tetragonal CeThO4 [I41/amd, no. 141] was studied in r²SCAN, where its V/N equals 14.0 Å³/atom.